With r²SCAN, we obtain for Cu2 Mn1 S2 Se2 Sn1 [C2] a modulus of the manganese nuclear quadrupole coupling e²Qq/h of 11.2 MHz, a highest ν_NQR(Mn) of 3.13 MHz, a Sn-site Vzz of -1.66 ×10²¹ V/m², a quadrupole asymmetry parameter for tin of 0.81, a Se-site Vzz of 27.2 ×10²¹ V/m² and a quadrupole asymmetry parameter for selenium of 0.04.
Calculations on Hf2SeS2 [Immm] with r²SCAN yield a Bader partial charge averaged over Hf sites of 1.95 e, a Bader partial charge averaged over Se sites of -1.21 e and a Bader partial charge averaged over S sites of -1.34 e.
With r²SCAN, we obtain for Bi2 Fe1 Zr5 [Pbam] a density of electronic states at εF of 0.59 per eV per atom.
With r²SCAN, we obtain for Co1 La6 Pt2 Rh1 [R3] a rhodium 4d occupation number per atom of 8.4, an EF-referenced center of mass of the occupied Rh 4d partial DOS of -2.54 eV, a platinum 5d occupation number per atom of 8.9 and an EF-referenced center of mass of the occupied Pt 5d partial DOS of -3.90 eV.
With r²SCAN+rVV10, we obtain for Ba1 Sb2 Yb2 [P-3m1] a Ba-site Vzz of -1.03 ×10²¹ V/m², a quadrupole asymmetry parameter for barium of 0.00, a modulus of the barium nuclear quadrupole coupling e²Qq/h of 5.90 MHz, a highest ν_NQR(Ba) of 2.95 MHz, a Sb-site Vzz of 1.67 ×10²¹ V/m² and a quadrupole asymmetry parameter for antimony of 0.00.
With r²SCAN, we obtain for F2 Na1 Nb1 O2 [P21/c] an energy separation between the two highest valence bands of 0.00 eV.
Calculations on C10H15NO2S [P21] with r²SCAN+rVV10 yield a carbon 2p occupation number per atom of 2.9, a band center ε_2p − E_VBM of occupied C states of -4.73 eV, a hydrogen 1s occupation number per atom of 0.6, a band center ε_1s − E_VBM of occupied H states of -5.18 eV, an oxygen 2p occupation number per atom of 4.7 and a band center ε_2p − E_VBM of occupied O states of -4.09 eV.
With r²SCAN, we obtain for type IV KGdP4O12 a net magnetization of 0.39 μB/atom.